First-principles data

Calculations on BiPSe4 (C2/c, No. 15) with DFT-HSE06 yield a theoretical Eg of 1.23 eV.
With r2SCAN with spin–orbit coupling, we obtain for C13H15Cl2NO3Ru (P-1, No. 2) a VB spin splitting of 0.00 meV, a spin-splitting parameter α of the valence band of 0.00 eV Å, a spin-orbit-induced spin splitting in the conduction band of 0.00 meV and a k-linear conduction-band spin-splitting coefficient of 0.00 eV Å.
With DFT-r2SCAN, we obtain for Ir3V2Nb (P4/mmm, No. 123) an unscreened free-electron (Drude) plasma energy of 6.06 eV, a lowest principal unscreened plasma frequency of 4.90 eV, a lowest plasmon energy ħω_pl of 13.01 eV, a solar absorptance of an opaque sample of 38 %, a daylight transmittance of a 10 nm film of 11 % and a hyperbolic bandwidth of 0.00 eV.
Calculations on CdAgYCl6 (P-31c, No. 163) with r2SCAN+rVV10 yield a formation energy per atom of -1.81 eV atom⁻¹.